compound & symmetry & theory & result \\
\hline
SrCa$_{4}$Cu$_{2}$N$_{4}$ & P4/ncc & DFT-r2SCAN & electrons per atom (filled shells, Cu 3d) 9.5; band centre from the valence band top (filled shells, Cu 3d) -2.69 eV; electrons per atom (filled shells, N 2p) 4.8; band centre from the valence band top (filled shells, N 2p) -1.88 eV \\
C6H14Cl2CuN6O4 & P21/c & r2SCAN+rVV10 & electrons per atom (filled shells, N 2p) 4.0; band centre from the valence band top (filled shells, N 2p) -5.75 eV; electrons per atom (filled shells, H 1s) 0.5; band centre from the valence band top (filled shells, H 1s) -7.41 eV; electrons per atom (filled shells, Cl 3p) 5.6; band centre from the valence band top (filled shells, Cl 3p) -1.97 eV \\
SrRh$_{2}$Sb$_{2}$ & I4/mmm & DFT-r2SCAN & electrons per atom (filled shells, Rh 4d) 8.6; band centre from the Fermi level (filled shells, Rh 4d) -2.76 eV; electrons per atom (filled shells, Sb 5s) 1.6; band centre from the Fermi level (filled shells, Sb 5s) -10.33 eV; electrons per atom (filled shells, Sb 5p) 3.6; band centre from the Fermi level (filled shells, Sb 5p) -3.95 eV \\
La5IrGe2N & Cmc21 & DFT-r2SCAN & electrons per atom (filled shells, La 5d) 1.9; band centre from the Fermi level (filled shells, La 5d) -2.26 eV; electrons per atom (filled shells, La 4f) 0.2; band centre from the Fermi level (filled shells, La 4f) -1.86 eV; electrons per atom (filled shells, Ir 5d) 8.0; band centre from the Fermi level (filled shells, Ir 5d) -2.70 eV \\
C13H5F5O2 & P21 & r2SCAN+rVV10 & electrons per atom (filled shells, C 2p) 2.5; band centre from the valence band top (filled shells, C 2p) -5.74 eV; electrons per atom (filled shells, H 1s) 0.7; band centre from the valence band top (filled shells, H 1s) -6.48 eV; electrons per atom (filled shells, O 2p) 4.4; band centre from the valence band top (filled shells, O 2p) -4.62 eV \\
CsAgTeS$_{3}$ & P2$_{1}$/c & r2SCAN+rVV10 & electrons per atom (filled shells, Cs 5p) 6.0; band centre from the valence band top (filled shells, Cs 5p) -7.72 eV; electrons per atom (filled shells, Ag 4d) 9.8; band centre from the valence band top (filled shells, Ag 4d) -2.79 eV; electrons per atom (filled shells, Te 5s) 1.8; band centre from the valence band top (filled shells, Te 5s) -11.69 eV \\
Ba$_{6}$SbPo$_{2}$I$_{3}$ & C2/m & r2SCAN+rVV10 & electrons per atom (filled shells, Po 6p) 5.4; band centre from the Fermi level (filled shells, Po 6p) -3.38 eV; electrons per atom (filled shells, I 5p) 5.7; band centre from the Fermi level (filled shells, I 5p) -5.55 eV \\
Co$_{7}$(HPO$_{4}$)$_{4}$(PO$_{4}$)$_{2}$ & P-1 & r2SCAN+U & electrons per atom (filled shells, Co 3d) 7.2; band centre from the valence band top (filled shells, Co 3d) -2.56 eV; electrons per atom (filled shells, H 1s) 0.4; band centre from the valence band top (filled shells, H 1s) -8.64 eV; electrons per atom (filled shells, P 3p) 1.1; band centre from the valence band top (filled shells, P 3p) -6.16 eV \\